r2SCAN+rVV10 predicts that CeInS5Sr2 [Cmc21] has an average electron effective mass of 0.43 mₑ. r²SCAN predicts that Au2In3Ti3 [P-62m] has a R at λ = 450 nm of 49 %, a R at λ = 550 nm of 53 %, a R at λ = 633 nm of 54 % and a R at λ = 650 nm of 54 %. r2SCAN+U shifted to the HSE06 gap gives CsNiCr2O8 [P-1] a refractive index in the long-wavelength limit of 2.17, an optical dielectric constant of 4.72, an index of refraction at 589 nm of 2.47, a long-wavelength refractive-index anisotropy of 0.211, an optical birefringence at 589 nm of 0.577 and a direct optical absorption onset E_onset at 1 μm⁻¹ of 2.02 eV. r²SCAN gives CrPSe [P213] a mean Bader basin volume V_Bader of Cr of 10.9 Å3, a mean Bader basin volume V_Bader of P of 20.1 Å3 and a mean Bader basin volume V_Bader of Se of 22.6 Å3.